Calculated properties

At the TM level, orthorhombic Co3RhCu4Al8 [Imm2] shows a mean density of states in a window of roughly ±0.4 eV centred on E_F of 0.155 states/eV per atom.
At the HSE06 level, W on the Sn site (W_Sn) in cubic IrSn2 [Fm-3m] (1/16 substitution) shows a mean density of states in a window of roughly ±0.4 eV centred on E_F of 0.286 states/eV per atom.
According to PBEsol+D3(BJ), Cu substituting for B in zincblende BAs (1 out of 27) (remark: doubtful: it includes the strain energy of another functional's geometry) has a substitutional energy of 2.25 eV.
According to r²SCAN, the (100) surface of MgCd2Hg2Se5 [I-4m2] (8.6 Å film) has a surface energy of 0.31 J m-2.
At the optB88-vdW level, In substituting for Co in TaCo2 [Fd-3m] (1 in 16) (remark: doubtful: it includes the strain energy of another functional's geometry) shows a substitutional energy of 1.71 eV.
According to WC, the hexagonal Zr6VGa2 (10-10) surface [P-62m] (19.6 Å thick layer) has a mean density of states in a window of roughly ±0.2 eV centred on E_F of 1.065 states/eV per atom.
According to PBEsol, the tetragonal Ru4PdSi5 (110) surface [P4/mmm] (6.2 Å thick layer) has a surface energy of 1.65 J m-2.
According to PBEsol, tetragonal MgSc2Se4 (magnesium scandium selenide) [P-42m] has a modulus of rigidity (Hill average) of 8.81 GPa, an E_VRH of 23.80 GPa, a C11 of 33.44 GPa, a C12 of 24.59 GPa, a C13 of 22.57 GPa and a C33 of 32.68 GPa.
At the HSE06 level, a neutral Zn-site vacancy (V_Zn) in orthorhombic LaIrZn [Pnma] (24-atom simulation cell) shows a mean density of states in a window of roughly ±0.4 eV centred on E_F of 0.392 states/eV per atom.
At the rev-vdW-DF2 level, a nanosheet of monoclinic TaPtS2Se2 [Cm] (4L) shows a mean density of states in a window of roughly ±0.2 eV centred on E_F of 0.582 states/eV per atom.
According to r²SCAN, orthorhombic Si7C5Ge2 [Imm2] has a mean density of states in a window of roughly ±0.4 eV centred on E_F of 0.116 states/eV per atom.
According to r²SCAN, monoclinic K2CN2 (dipotassium cyanamide) [C2/m] has a cell volume per atom of 17.9 Å^3/atom.